* HfInTi3Zr3 (P3m1), superlattice, 2/2 stacking: mBEEF near-Fermi-level density of states (DOS, window half-width ≈ 0.4 eV) 1.090 states/eV per atom
* SeTe3Zn4 (R3m): MACE-MPA-0 (machine-learned potential) Hill shear modulus 21.01 GPa, Young's modulus (Voigt–Reuss–Hill average) 54.84 GPa, stiffness matrix element C11 80.92 GPa, stiffness matrix element C12 33.74 GPa, stiffness matrix element C13 26.67 GPa, stiffness matrix element C33 86.34 GPa
* CuMnNaTe2 (P3m1): PBEsol bulk modulus K 34 GPa
* ZrSnPt2S2Se6 (Pm), 1 + 1 superlattice: TASK theoretical band-gap energy 0.91 eV
* AlInPd6 (Fm-3m), superlattice, 1/1 stacking: HSE06 formation energy from the elements -0.66 eV atom⁻¹
* AgCdNaSSe (P3m1), superlattice, 1/1 stacking: WC atomic volume 22.3 Å^3/atom
* LaSiZn (I4_1md): WC theoretical band-gap energy 0.00 eV
* Al4PtRh2 (R-3m): r2SCAN cell length a 4.202 Å, lattice parameter c 20.30 Å, ρ_calc 8.165 g/cc, ⟨dNN⟩ 2.513 Å, average nearest-neighbor distance around Al (CN = 11) 2.741 Å